According to r2SCAN, SrMg3Pt2 in C2/m has a mean atoms-in-molecules (AIM) charge on Sr of 1.40 e, a mean atoms-in-molecules (AIM) charge on Mg of 1.46 e and a mean atoms-in-molecules (AIM) charge on Pt of -2.89 e.
At the r2SCAN level, Al3Hf3Ir2Pd in P-62m shows a density of states at the Fermi level with spin-orbit coupling of 0.44 per eV per atom.
According to r²SCAN+U, Fe3B7O13I in R3c has a shortest B–O bond length of 1.38 Å, a shortest Fe–O bond length of 2.02 Å and a shortest Fe–I bond length of 2.85 Å.
According to r2SCAN, BaMgAu4In2 in R-3m has an incompressibility of 62 GPa.
At the r2SCAN level, Ba3BiO9Zr2 in P-3m1 shows a net spin moment μ_S from a spin-orbit calculation of 1.00 μB per formula unit.
At the r²SCAN+rVV10 shifted to the HSE06 gap level, Cs2HfBi2 in Ibam shows a refractive index n_a at 589 nm of 2.62, a n (E ∥ b, λ = 589 nm) of 2.70 and a refractive index n in the crystallographic c direction at λ = 589 nm of 3.35.
According to r²SCAN+rVV10, N2SbSe2 in C2/m has a density of states at the Fermi energy of 0.47 per eV per atom.
According to r²SCAN+rVV10, Cs2S9Ti2 in R3 has a valence-band separation E_v1 − E_v2 of 0.09 eV.
At the r2SCAN level, Al8Ca3La in P3m1 shows an intraband plasma frequency of 3.80 eV, an RMS Fermi velocity of 5.07 ×10⁵ m/s, a ρ_0λ product of 18.5 ×10⁻¹⁶ Ω m², a minimum unscreened plasma frequency of 3.80 eV, a largest intraband plasma frequency of 3.82 eV and a ρλ along the most favorable axis of 18.3 ×10⁻¹⁶ Ω m².
At the r2SCAN level, Au4Ca2GeZn3 in P-4m2 shows a calculated E_gap with SO coupling of 0.00 eV.
According to r2SCAN, Ca5Pt2Sb in I4/mcm has a worst-axis ρ_0λ of 47.0 ×10⁻¹⁶ Ω m².
According to r2SCAN, Cs3N11P6 in P4_132 has a valence-band separation E_v1 − E_v2 of 0.17 eV.
At the r²SCAN+rVV10 shifted to the HSE06 gap level, Cs3RbTl2Br6 in C2/m shows a RI (λ = 589 nm, ⊥ ab plane) of 1.82, a refractive index n_a at 589 nm of 1.83 and a n (E ∥ b, λ = 589 nm) of 1.83.
According to r2SCAN, Ba2SrAu2 in P4/mbm has a reflectivity at 450 nm of 57 %, a reflectivity at 550 nm of 67 %, a reflectivity at 633 nm of 65 % and a reflectivity at 650 nm of 65 %.
At the r²SCAN+rVV10 level, AsCdPSr2 in Cmc2_1 shows a V_zz at the Cd nucleus of -5.80 ×10²¹ V/m², an electric field gradient asymmetry η at the cadmium nucleus of 0.89, a V_zz at the As nucleus of 13.0 ×10²¹ V/m², an electric field gradient asymmetry η at the arsenic nucleus of 0.99, an unsigned quadrupole coupling constant (QCC) of As of 97.6 MHz and a highest nuclear quadrupole resonance frequency of arsenic of 56.2 MHz.
According to r²SCAN+rVV10, Bi3La4N2 in C2/m has an average interband dielectric loss factor ε″ over the 800–2500 nm band of 8.5.
According to r2SCAN, NiPdY in Imma has an intraband plasma frequency of 3.26 eV, an RMS Fermi velocity of 3.89 ×10⁵ m/s, a ρ_0λ product of 19.3 ×10⁻¹⁶ Ω m², a minimum unscreened plasma frequency of 3.23 eV, a largest intraband plasma frequency of 3.27 eV and a ρλ along the most favorable axis of 19.3 ×10⁻¹⁶ Ω m².
At the r2SCAN level, Zr5Fe4Co in P4/mmm shows an incompressibility of 132 GPa.
At the r2SCAN level, Sr3In9Ge2 in Immm shows a mean atoms-in-molecules (AIM) charge on Sr of 1.36 e, a mean atoms-in-molecules (AIM) charge on In of -0.31 e and a mean atoms-in-molecules (AIM) charge on Ge of -0.65 e.
According to r2SCAN, InPd2Pt6 in C2/m has a mean atoms-in-molecules (AIM) charge on Pd of -0.05 e, a mean atoms-in-molecules (AIM) charge on Pt of -0.15 e and a mean atoms-in-molecules (AIM) charge on In of 0.98 e.
According to r2SCAN, D022-Al3Mg has a V_zz at the Mg nucleus of -0.22 ×10²¹ V/m², an electric field gradient asymmetry η at the magnesium nucleus of 0.00, an unsigned quadrupole coupling constant (QCC) of Mg of 1.07 MHz and a highest nuclear quadrupole resonance frequency of magnesium of 0.320 MHz.
According to r2SCAN, HfLa2O5 in C2/c has a CBM effective mass of 0.88 mₑ.
At the r2SCAN level, AsCuLaO in P4/nmm shows a shortest La–O bond length of 2.38 Å and a shortest Cu–As bond length of 2.43 Å.
At the r²SCAN+U level, Mg30MnO32V in P4/mmm shows a formation energy of -2.98 eV atom⁻¹.
At the r2SCAN level, CaIn6Pt4 in I-42m shows an interband contribution to ε_2 at 3 eV of 20 and an interband contribution to ε_2 at 5 eV of 6.2.
According to r²SCAN+U, Ag2O8P2V in P2_1/c has an E_hull of 0.0 meV atom⁻¹ and a crystallographic density D_x of 4.64 g/cm^3.
According to HSE06, Co3IrTe8 in C2/m has a calculated band gap of 0.00 eV.
According to r²SCAN+rVV10, B2CI5La4 in C2/m has an orbital-resolved DOS at E_F for La 5d (eV⁻¹ per La atom) of 0.24, an orbital-resolved DOS at E_F for La 4f (eV⁻¹ per La atom) of 0.029, an orbital-resolved DOS at E_F for B 2p (eV⁻¹ per B atom) of 0.042, an orbital-resolved DOS at E_F for C 2p (eV⁻¹ per C atom) of 0.025 and an orbital-resolved DOS at E_F for I 5p (eV⁻¹ per I atom) of 0.018.
At the r2SCAN level, In2WO6 in Pnnm shows a hole effective mass along c of 2.9 mₑ, a m_h* (∥ a) of 10 mₑ and an effective hole mass parallel to b of 18 mₑ.
According to r2SCAN, the 119Sn Mössbauer spectrum of AgSc2Sn in Fm-3m has a δ_IS (Sn, rel. to CaSnO3 or SnO2) of 1.79 mm/s and a nuclear quadrupole splitting of Sn of 0.00 mm/s.
At the r2SCAN level, AlAu8Hf2 in Immm shows an unsigned quadrupole coupling constant (QCC) of Al of 14.0 MHz and a highest nuclear quadrupole resonance frequency of aluminum of 4.11 MHz.
At the r²SCAN + spin-orbit coupling level, InTe2Y in Pmmn shows a spin-splitting energy ΔE (VB) of 0.00 meV, a spin-splitting parameter α of the valence band of 0.00 eV Å, a conduction-band spin splitting of 0.00 meV and a CB spin-splitting coefficient α of 0.00 eV Å.